Crystal & System & Functional & Remark & Quadrupole coupling C_Q of ¹⁷O [MHz] \\
\hline
amorphous InGaZnO$_4$ cooled from the melt at 3 K/ps & O atom (bonded to 1 Ga and 2 Zn; 2.45 Å from the defect) at an O vacancy holding one H (charge -1; as H on metal; the missing O was bonded to 1 Ga and 3 Zn; nearest metals Zn at 2.0 Å, Ga at 2.0 Å, In at 2.1 Å, Zn at 2.8 Å and Ga at 2.9 Å) & LAK on r2SCAN geometries & such values missed their lab check; a learned potential made the glass; metals trap two of the electrons, and in HSE06 such forms are almost never as stable as charge +1 & 4.34 \\